## tetragonal La2Ir4CuAs3 (lanthanum iridium copper arsenide) (P-4m2)
r²SCAN results
mean Bader charge (La): 1.63 e
mean Bader charge (Ir): -0.76 e
mean Bader charge (Cu): 0.12 e
mean Bader charge (As): -0.11 e

## orthorhombic ordered YIn1.5Ga1.5 (Pmmm)
r²SCAN results
interband ε2 (3 eV): 12
interband ε2 (5 eV): 7.0

## monoclinic Na3LaAc2Te6 (sodium lanthanum actinium telluride) (C2/m)
r2SCAN+rVV10 results
distance to the next valence band: 0.03 eV

## rhombohedral CsK2ScCl6 (cesium potassium scandium chloride) (R3)
HSE results
calculated least direct gap: 5.87 eV
calculated band gap with spin-orbit coupling: 5.82 eV

## tetragonal TaNbSn intermetallic (I4mm)
r²SCAN results
bulk modulus: 170 GPa

## monoclinic SrMnCl5 (strontium manganese chloride) (C2/c)
r2SCAN+U+rVV10 results
distance to the next valence band of its spin: 0.00 eV

## orthorhombic Hf3GaC (hafnium gallium carbide) (Cmcm)
r²SCAN results
calculated band gap: 0.00 eV

## hexagonal IrAl3 intermetallic (P63/mmc)
r²SCAN results
interband ε2 (0.5 eV): 4.5
interband ε2 (0.75 eV): 7.2
interband ε2 (1 eV): 8.8
interband ε2 (1.25 eV): 7.3
interband ε2 (1.5 eV): 6.5
interband ε2 (2 eV): 9.1

## tetragonal Hf2Co2Ir intermetallic (P4/mbm)
r²SCAN results
nearest neighbours (Co–Co): 2.25 Å
nearest neighbours (Hf–Co): 2.50 Å
nearest neighbours (Co–Ir): 2.74 Å

## Y8Ge5Sb (I-4)
r²SCAN results
electrons per atom (filled shells, Y 4d): 2.0
band centre from the Fermi level (filled shells, Y 4d): -2.47 eV
electrons per atom (filled shells, Ge 4s): 1.4
band centre from the Fermi level (filled shells, Ge 4s): -8.46 eV
electrons per atom (filled shells, Ge 4p): 3.2
band centre from the Fermi level (filled shells, Ge 4p): -2.18 eV

## tetragonal FeCo5 intermetallic (P4/mmm)
r²SCAN results
unscreened plasma energy of free electrons: 7.20 eV
least unscreened plasma energy over polarisations: 6.63 eV
lowest plasmon: 12.05 eV
plasmonic quality −ε1/ε2 at 633 nm: 0.38
sunlight absorbed by an opaque piece: 31 %
daylight through a 10 nm film: 21 %

## monoclinic BaMoN3 (barium molybdenum nitride) (C2/m)
r²SCAN results
mean Bader basin volume (Ba): 25.8 Å³
mean Bader basin volume (Mo): 11.6 Å³
mean Bader basin volume (N): 15.5 Å³

## Pd4CuAg (P4/mmm)
r²SCAN results
absorption of a small sphere in water (400 to 700 nm): 20 μm²/μm³
absorption of a small sphere in water (700 to 1350 nm): 4.2 μm²/μm³

## rhombohedral Mg4Ag3Au intermetallic (R-3m)
r²SCAN results
width of hyperbolic range: 0.00 eV
mean interband ε2 from 800 to 2500 nm: 19

## tetragonal ThPd2Si2 (thorium palladium silicide) (I4/mmm)
r²SCAN results
mean interband ε2 from 800 to 2500 nm: 22

## tetragonal RbNa2CuO2 (rubidium sodium copper oxide) (I4mm)
r²SCAN results
mean electron effective mass: 0.67 m_e

## LaCo2Al2B (P4/mmm)
r²SCAN results
interband ε2 (3 eV): 13
interband ε2 (5 eV): 8.0

## monoclinic BaPt2Sn2 intermetallic (P21/m)
r²SCAN results
electrons per atom (filled shells, Sn 5p): 2.9
band centre from the Fermi level (filled shells, Sn 5p): -3.12 eV

## SrZrNi2As2 (P63/mmc)
r²SCAN results
interband ε2 (0.5 eV): 15
interband ε2 (0.75 eV): 20
interband ε2 (1 eV): 19
interband ε2 (1.25 eV): 18
interband ε2 (1.5 eV): 13
interband ε2 (2 eV): 12

## orthorhombic ordered CrTeBr0.5Cl0.5 (Pmm2)
r2SCAN+rVV10 results
net magnetic moment: 1.03 μB/atom

## trigonal Sr2CaAs2 (strontium calcium arsenide) (P-3m1)
r2SCAN+rVV10 shifted to the HSE06 gap results
refractive index at long wavelengths: 2.84
electronic permittivity: 8.07
refractive index at 589 nm: 3.63
birefringence at long wavelengths: 0.086
birefringence at 589 nm: 0.523
onset of direct absorption at 1 per μm: 1.73 eV

## Cs4K3NaBr8 (R-3m)
r2SCAN+rVV10 shifted to the HSE06 gap results
refractive index at long wavelengths: 1.64
electronic permittivity: 2.67
refractive index at 589 nm: 1.66
birefringence at long wavelengths: 0.007
birefringence at 589 nm: 0.008
Abbe number: 37

## Cs2AgInCl6 double perovskite (Fm-3m)
r2SCAN+rVV10 results
mean Bader charge (Cs): 0.88 e
mean Bader charge (Ag): 0.67 e
mean Bader charge (In): 1.72 e
mean Bader charge (Cl): -0.69 e

## orthorhombic BiMg2MnO6 (bismuth magnesium manganese oxide) (Cmcm)
r2SCAN+U results
formation energy: -2.04 eV/atom

## orthorhombic YIr2Ga5 intermetallic (Immm)
r²SCAN results
states at Fermi level with spin-orbit coupling: 0.36 per eV per atom

## tetragonal LaIrZnGe2 (lanthanum iridium zinc germanide) (I-4m2)
r²SCAN results
formation energy: -0.65 eV/atom

## orthorhombic Cu2Au3Zn intermetallic (Cmmm)
r²SCAN results
electrons per atom (filled shells, Cu 3d): 9.8
band centre from the Fermi level (filled shells, Cu 3d): -2.57 eV
electrons per atom (filled shells, Au 5d): 9.8
band centre from the Fermi level (filled shells, Au 5d): -4.93 eV
electrons per atom (filled shells, Zn 3d): 10
band centre from the Fermi level (filled shells, Zn 3d): -7.84 eV

## monoclinic La4GaAsSe2 (P2/m)
r2SCAN+rVV10 results
formation energy: -1.75 eV/atom

## orthorhombic AgF2 (silver fluoride) (Pbcn)
r2SCAN+rVV10 results
bulk over shear modulus: 2.10
longitudinal sound speed: 3.34 km/s
transverse sound speed: 1.80 km/s
mean sound speed: 2.01 km/s
Debye temperature: 255 K
minimum lattice thermal conductivity: 0.70 W/(m K)

## YAu8Zn4 (I4/mmm)
r²SCAN results
states at Fermi level with spin-orbit coupling: 0.32 per eV per atom

## orthorhombic Ti4NiN2 (titanium nickel nitride) (Cmcm)
r²SCAN results
field gradient Vzz (Ni): -4.71 ×10²¹ V/m²
field gradient's asymmetry (Ni): 0.66
quadrupole coupling size (Ni): 18.5 MHz
highest NQR line (Ni): 9.88 MHz
field gradient Vzz (N): 0.12 ×10²¹ V/m²
field gradient's asymmetry (N): 0.52

## trigonal La2SeS2 (P-3m1)
r2SCAN+rVV10 results
gap slope with pressure: 5.1 meV/GPa
calculated gap slope with log volume: -0.31 eV
calculated least direct gap slope with log volume: 1.86 eV
hydrostatic bulk modulus: 60.4 GPa